{"formula": "Sc4AlN5", "sg": "Immm", "xc": "r2SCAN", "density [g/cm³]": 4.253, "mean distance to the nearest neighbour [Å]": 2.176, "lattice constant a [Å]": 3.114, "lattice constant b [Å]": 4.459, "lattice constant c [Å]": 15.57, "mean distance from the Al site to its 6 nearest neighbours [Å]": 2.155}
{"formula": "In3SbSeTe5", "sg": "#8", "xc": "PBE", "density [g/cm³]": 6.023, "mean distance to the nearest neighbour [Å]": 2.898, "lattice constant a [Å]": 20.91, "lattice constant b [Å]": 4.268, "lattice constant c [Å]": 7.356, "β of the conventional cell [°]": 96.29}
{"formula": "MoW3Si8", "sg": "#12", "xc": "PBE", "density [g/cm³]": 8.837, "mean distance to the nearest neighbour [Å]": 2.608, "lattice constant a [Å]": 8.504, "lattice constant b [Å]": 3.227, "lattice constant c [Å]": 12.48, "β of the conventional cell [°]": 106.8}
{"formula": "PtSb", "sg": "#194", "case": "started as wurtzite", "xc": "r2SCAN", "density [g/cm³]": 10.69, "mean distance to the nearest neighbour [Å]": 2.628, "lattice constant a [Å]": 4.552, "lattice constant c [Å]": 5.487, "shortest distance from Pt to another atom [Å]": 2.628}
{"formula": "TaNb7P8", "sg": "Fmm2", "xc": "PBEsol", "density [g/cm³]": 7.198, "mean distance to the nearest neighbour [Å]": 2.522, "lattice constant a [Å]": 6.578, "lattice constant b [Å]": 13.29, "lattice constant c [Å]": 11.39, "mean distance from the P site to its 6 nearest neighbours [Å]": 2.523}
{"formula": "TiTaAlC", "sg": "#187", "xc": "PBEsol", "density [g/cm³]": 8.030, "mean distance to the nearest neighbour [Å]": 2.301, "lattice constant a [Å]": 3.045, "lattice constant c [Å]": 27.59}
{"formula": "Zn4SSeTe2", "sg": "#160", "xc": "PBEsol", "density [g/cm³]": 5.360, "mean distance to the nearest neighbour [Å]": 2.458, "lattice constant a [Å]": 4.099, "lattice constant c [Å]": 40.10, "mean distance from the Zn site to its 4 nearest neighbours [Å]": 2.512}
{"formula": "smithsonite (ZnCO3)", "sg": "R-3c", "observed": "density 4398 kg/m³ (trigonal, 298 K), a = 4.653, c = 15.026 Å (smithsonite)", "xc": "PBEsol", "density [g/cm³]": 4.454, "mean distance to the nearest neighbour [Å]": 1.456, "lattice constant a [Å]": 4.665, "lattice constant c [Å]": 14.88, "mean distance from the Zn site to its 6 nearest neighbours [Å]": 2.105}